Calculations on N on O's site next to Sc on Hf's site in HfZrO4 (space group Pc) (polar orthorhombic phase, Hf and Zr in alternate (001) planes, charge 0, on the O site with 2 Hf at 2.04 to 2.13 Å and 1 Zr at 2.17 Å, atom: Sc with 6 O at 2.02 to 2.26 Å and 1 N at 2.21 Å, part of the defect) with HSE06 ΔSCF on r2SCAN geometries (remark: such values missed their lab check, which had only other elements) yield a Sc 2p BE shift referenced to the scandium-on-hafnium defect with charge -1 of -0.46 eV. With r2SCAN ΔSCF, we obtain for the Sc<sub>Al</sub>-Y<sub>Al</sub> associate in wurtzite AlN (charge 0, atom: Sc with 5 N at 2.03 to 2.82 Å, part of the defect) (remark: such values missed their lab check, which had only other elements) a Sc 2p BE shift referenced to the scandium-on-aluminum defect with charge 0 of -0.16 eV, an initial-state Sc 2p binding-energy shift with respect to the Sc_Al defect with charge 0 of -0.13 eV and a final-state contribution to the Sc 2p core-level shift relative to Sc on the Al site in charge state 0 of -0.03 eV. Calculations on the Al<sub>Sc</sub>-V<sub>O</sub> associate in C-type O<sub>3</sub>Sc<sub>2</sub> (charge +2, on the Sc site with 6 O at 2.08 to 2.16 Å, atom: Sc with 5 O at 1.97 to 2.10 Å, 2.3 Å from the defect) with PBEsol ΔSCF on r2SCAN geometries (remark: such values missed their lab check, which had only other elements) yield a Sc 2p binding energy shift with respect to the corresponding site in the pristine bulk of 0.38 eV and a Sc 2p XPS chemical shift vs. the mean of all scandium sites in the defect-free crystal of 0.45 eV. Calculations on the Sc<sub>Si</sub>-C<sub>i</sub> associate in 4H-CSi (4H polytype, charge -1, on the Si site with 4 C at 1.88 to 1.89 Å and the C site with 4 Si at 1.89 Å, atom: Sc with 6 C at 2.10 to 2.72 Å, part of the defect) with HSE06 ΔSCF on r2SCAN geometries (remark: such values missed their lab check, which had only other elements) yield a Sc 2p BE shift referenced to the scandium-on-silicon defect with charge -1 of -1.02 eV.